DFT results

Co at the Σ3 (111)[1-10] symmetric tilt grain boundary in fcc Ir, one solute atom per 0.77 nm² by DFT-r2SCAN (remark: not checked against measurements) → free-surface segregation energy, ΔE_seg^FS, relative to substitutional solute in bulk Ir, for the lowest-energy site on either fracture surface (negative = segregation favored) -0.29 eV
Ti at the coincidence boundary between Ir (111) and TiN (001), area per solute 1.02 nm², supercell with 16:11 surface cells, rotation angle 4.3°, in-plane strains in TiN of 3.6% and 0.3% by DFT-r2SCAN (remark: not checked against measurements; an idealized interface, with no sites tried inside the TiN) → ΔE_seg (free surface) for a solute moving from a bulk Ir substitutional site onto the Ir fracture surface, negative if bound -0.38 eV